DFT results

According to PBEsol, SrIr2In2 (Fmmm) has a lattice constant a of 6.314 Å, a lattice constant b of 6.336 Å, a lattice constant c of 10.99 Å, a density of 10.60 g/cm³, a mean distance to the nearest neighbour of 2.728 Å and a mean distance from Sr to its 16 nearest neighbours of 3.464 Å.

According to optB88-vdW, AgAuHf (P4/nmm, tetragonal) has a density of states within about 0.4 eV of the Fermi level of 0.404 states/eV per atom.

At the TM level, a V(10-11) slab (Im-3m, cubic) (10.2 Å slab) (remark: doubtful: it includes the strain energy of another functional's geometry) shows a surface energy of 2.92 J/m2. Experimentally, V (bcc, Im-3m) has a mean surface energy of 2.5 J/m².

At the PBEsol level, La2Cu2GeSn (P-6m2) shows a volume of 22.7 Å³/atom.

According to r²SCAN, Bi2Ba2O5 (Pnma, orthorhombic) has an energy of formation of -2.13 eV/atom.

According to rVV10, a sheet of Pd2CrO6 (C2/m, monoclinic) (3L) has a largest spin moment on one atom of 1.787 μB.

At the r2SCAN+rVV10 level, a Zn dopant on a Pt site (Zn_Pt) in PtV3Hf2 (R-3m, rhombohedral) (1/4 substitution) shows a substitution energy of 2.51 eV.

According to HSE06, a ZnBeS2(100) slab (Pna21, orthorhombic) (15.5 Å slab) has an electron affinity of 2.54 eV.

At the HSE06 level, Al4CrHf (Pmma, orthorhombic) shows a density of states within about 0.4 eV of the Fermi level of 0.382 states/eV per atom, a spin polarisation near the Fermi level of -17.12 % and a largest spin moment on one atom of 2.796 μB.

According to HSE06, neutral interstitial Zn (Zn_i) in ZnHgTe2 (P1, triclinic) (24-site supercell) has a computed widest gap near the Fermi level of 0.304 eV and a computed gap between filled and empty levels of 0.304 eV.

At the PBEsol level, an Au dopant on a Pt site (AuPt) (next to 6 Te) in mitrofanovite Pt3Te4 (1/12 substitution) shows a substitution energy of 1.17 eV.

According to PBEsol, a neutral Co vacancy (VCo) in Ni3CoFe2 (Cmmm, orthorhombic) (36-site supercell) has a density of states within about 0.4 eV of the Fermi level of 0.851 states/eV per atom, a spin polarisation near the Fermi level of -48.08 %, a net spin moment of the cell of 51.95 μB and a largest spin moment on one atom of 2.796 μB.

According to TM, Sb substituting for Si (site 2 of 2) in W2TiSi2C5 (P3m1) (1 in 8) (remark: doubtful: it includes the strain energy of another functional's geometry) has a substitution energy of 2.41 eV.

According to r2SCAN+D3(BJ), a neutral Se vacancy (VSe) (3-fold site) in Sb10Se3 (R-3m, rhombohedral) (52-site supercell) has a density of states within about 0.4 eV of the Fermi level of 0.216 states/eV per atom.

At the HSE06 level, a Pt2FeW(100) slab (I4/mmm, tetragonal) (7.5 Å slab) shows a work function of 4.91 eV.

At the r²SCAN level, F substituting for C (site 1 of 3) in Ti3MoC3N (R3m) (1 in 12) shows a substitution energy of -2.64 eV.

At the HSE06 level, Ge substituting for Si (9-fold site) in Sc2ZrNi4Si4 (Immm) (25% Ge) shows a density of states within about 0.4 eV of the Fermi level of 0.338 states/eV per atom.

According to PBEsol, a P dopant on a Zn site (PZn) in WZnO4 (P2/c, monoclinic) (1/8 substitution) (remark: doubtful: two programs disagree under PBEsol) has a largest spin moment on one atom of 0.288 μB.

According to HSE06, ZnCPN (Fdd2, orthorhombic) has a volume of 18.6 Å³/atom.

According to HSE06, Nb3TaS8 (Immm, orthorhombic) has a computed band gap of 0.00 eV.

At the r2SCAN+SOC level, the (110) surface of MgZrPdZn (F-43m) (9.2 Å film) shows a surface energy of 1.51 J/m2.

According to PBEsol+D3(BJ), the (11-20) surface of MgHg3Te4 (R3m) (6.9 Å film) has an ionization energy of 5.03 eV.

At the PBEsol level, the (11-20) surface of BaV2F6 (P-31m) (5.5 Å film) (remark: not the ground state) shows an ionization energy of 3.23 eV.

According to PBEsol, the (010) surface of KAuCdS2 (P2/c) (5.3 Å film) has a surface energy of 0.52 J/m2.

According to HSE06, neutral H in an interstitial position (H_i) in Fe2CuS3 (Pnma, orthorhombic) (24-site supercell) has a spin polarisation near the Fermi level of 48.40 %, a net spin moment of the cell of 9.061 μB and a largest spin moment on one atom of 2.013 μB.

According to HSE06, a S dopant on a N site (SN) in W2N (P63/mmc, hexagonal) (1/8 substitution) has a density of states within about 0.4 eV of the Fermi level of 0.412 states/eV per atom.

According to N12, In2ZnLa3 (P-3m1, trigonal) (remark: doubtful: it includes the strain energy of another functional's geometry) has an energy of formation of -0.45 eV/atom.

According to r2SCAN+D3(BJ)-ATM, a VHfO4(010) slab (P2/c, monoclinic) (10.2 Å slab) (remark: doubtful: it includes the strain energy of another functional's geometry) has a surface energy of 1.16 J/m2.

According to r2SCAN+SOC, ZnRu2Y3 (P4/mmm, tetragonal) has a density of states within about 0.2 eV of the Fermi level of 0.611 states/eV per atom.

At the r2SCAN+rVV10 level, perovskite TiYO3 (Pnma, orthorhombic) shows a largest spin moment on one atom of 0.706 μB. As measured, TiYO3 (Pnma) has an ordered moment of 0.77 μB (powder, for Ti, low temperature, neutron diffraction).

According to MS0, a neutral Pd vacancy (VPd) (4-fold site) in SnGaPd2Sr (P4/nmm, tetragonal) (30-site supercell) has a density of states within about 0.4 eV of the Fermi level of 0.513 states/eV per atom.

At the PBEsol level, an In dopant on a Sn site (InSn) in SnCoTi4 (P4/mcc, tetragonal) (1/4 substitution) shows a substitution energy of 0.57 eV.